First-principles data

amorphous In-Ga-Zn oxide (In:Ga:Zn = 1:3:6), Ga atom (bonded to 4 O; 3.75 Å from the defect) at an O vacancy holding one H (charge +1; as H on metal; the missing O was bonded to 4 Zn; nearest metals Zn at 2.0 Å, Zn at 2.0 Å, Zn at 2.9 Å, Zn at 2.9 Å and Zn at 3.3 Å) / LAK on r²SCAN geometries (remark: such values missed their lab check; a learned potential made the glass) / C_Q(⁷¹Ga): 18.5 MHz
In-Ga-Zn oxide (amorphous, 1:4:1 metal atomic ratio), Ga atom (bonded to 4 O at 1.79 to 1.87 Å), defect-free quenched configuration #4 / r²SCAN (remark: such values missed their lab check; a learned potential made the glass) / C_Q(⁷¹Ga): -17.9 MHz / asymmetry parameter of the nuclear quadrupole interaction: 0.56
gallium zinc oxide (amorphous, 2 Ga per 1 Zn), Ga atom (bonded to 4 O; 2.82 Å from the defect) at an O vacancy holding two H (charge 0; as two H on metals; the missing O was bonded to 3 Ga; nearest metals Ga at 1.8 Å, Ga at 2.1 Å, Ga at 2.2 Å, Zn at 3.4 Å and Ga at 3.5 Å) / r²SCAN (remark: such values missed their lab check; a learned potential made the glass; the sign means little, as η is near 1) / C_Q(⁷¹Ga): 5.3 MHz / asymmetry parameter of the nuclear quadrupole interaction: 0.95
amorphous Ga<sub>2</sub>O<sub>3</sub>, Ga atom (bonded to 5 O; 4.00 Å from the defect) at an O vacancy holding one H (charge -1; as H on metal; the missing O was bonded to 3 Ga; nearest metals Ga at 1.4 Å, Ga at 1.5 Å, Ga at 2.6 Å, Ga at 2.8 Å and Ga at 3.4 Å) / r²SCAN (remark: such values missed their lab check; a learned potential made the glass; the structure isn't a minimum in HSE06; metals trap two of the electrons) / C_Q(⁷¹Ga): -16.5 MHz / asymmetry parameter of the nuclear quadrupole interaction: 0.15
indium gallium oxide (amorphous, 1 In per 5 Ga), Ga atom (bonded to 4 O at 1.79 to 1.91 Å), defect-free quenched configuration #8 / HSE06 on r²SCAN geometries (remark: such values missed their lab check; a learned potential made the glass) / C_Q(⁷¹Ga): -21.4 MHz
gallium zinc oxide (amorphous, 5 Ga per 1 Zn), Ga atom (bonded to 5 O at 1.86 to 2.00 Å), defect-free quenched configuration #4 / HSE06 on r²SCAN geometries (remark: such values missed their lab check; a learned potential made the glass) / C_Q(⁷¹Ga): -15.2 MHz
In-Ga-Zn oxide (amorphous, 3:2:1 metal atomic ratio), Ga atom (bonded to 5 O; to 6 O without the defect; 3.80 Å from the defect) at an O vacancy (charge +2; the missing O was bonded to 1 In, 2 Ga and 1 Zn; nearest metals Zn at 2.4 Å, Ga at 2.5 Å, In at 2.8 Å, Ga at 2.9 Å and Ga at 3.5 Å) / r²SCAN (remark: such values missed their lab check; a learned potential made the glass) / C_Q(⁷¹Ga): -19.0 MHz / asymmetry parameter of the nuclear quadrupole interaction: 0.65
In-Ga-Zn oxide (amorphous, 2:3:1 metal atomic ratio), Ga atom (bonded to 4 O; 3.95 Å from the defect) at an O vacancy holding one H (charge +1; as H on metal; the missing O was bonded to 2 Ga and 1 Zn; nearest metals Ga at 1.7 Å, Zn at 2.2 Å, Ga at 2.2 Å, Zn at 2.8 Å and Ga at 3.2 Å) / HSE06 on r²SCAN geometries (remark: such values missed their lab check; a learned potential made the glass; includes a lasting rearrangement of the glass) / C_Q(⁷¹Ga): 13.8 MHz
indium gallium oxide (amorphous, 1 In per 1 Ga), Ga atom (bonded to 4 O; 2.91 Å from the defect) at an O vacancy with one H 2.1 Å away (charge -1; as H on metal; the missing O was bonded to 2 In and 1 Ga; the metals nearest to the vacant site are Ga at 1.6 Å, In at 2.0 Å, In at 2.2 Å, In at 3.7 Å and Ga at 3.7 Å) / r²SCAN (remark: such values missed their lab check; a learned potential made the glass; it may ionize in a larger cell; metals trap two of the electrons, and in HSE06 such forms are almost never as stable as charge +1) / C_Q(⁷¹Ga): 19.1 MHz / asymmetry parameter of the nuclear quadrupole interaction: 0.34
amorphous In-Ga oxide (In:Ga = 1:2), Ga atom (bonded to 4 O; to 5 O without the defect; 3.40 Å from the defect) at interstitial H (charge -1; as a hydroxyl; nearest metals Ga at 2.4 Å, Ga at 2.6 Å, In at 2.7 Å, Ga at 2.9 Å and In at 2.9 Å) / HSE06 on r²SCAN geometries (remark: such values missed their lab check; a learned potential made the glass; metals trap two of the electrons, and in HSE06 such forms are almost never as stable as charge +1; includes a lasting rearrangement of the glass) / C_Q(⁷¹Ga): 20.6 MHz
gallium zinc oxide (amorphous, 1 Ga per 1 Zn), Ga atom (bonded to 4 O; 3.81 Å from the defect) at interstitial H (charge +1; as a hydroxyl; nearest metals Ga at 2.4 Å, Zn at 2.5 Å, Ga at 2.6 Å, Zn at 3.1 Å and Zn at 3.1 Å) / r²SCAN (remark: such values missed their lab check; a learned potential made the glass; includes a lasting rearrangement of the glass) / C_Q(⁷¹Ga): 17.2 MHz / asymmetry parameter of the nuclear quadrupole interaction: 0.52
amorphous InGaZnO4 (cooled at 270 K/ps), Ga atom (bonded to 4 O; to 5 O without the defect; 2.70 Å from the defect) at interstitial H (charge +1; as a hydroxyl; nearest metals Zn at 2.3 Å, Zn at 2.6 Å, In at 2.7 Å, Ga at 2.7 Å and Zn at 2.7 Å) / r²SCAN (remark: such values missed their lab check; a learned potential made the glass) / C_Q(⁷¹Ga): 12.9 MHz / asymmetry parameter of the nuclear quadrupole interaction: 0.63